r²SCAN+rVV10 run on α-quartz SiO2(0001) with 9.7 geminal silanols per nm², etch step (*O)2Si(OH)2 + HF(g) + NH3(g) → (*O)2SiF(OH) + H2O(g) + NH3(g) (HF replacing OH, with NH3 as the proton's relay), 1.44 nm² cell finished: equilibrium length of the newly formed Si-F bond in the optimized product structure = 1.59 Å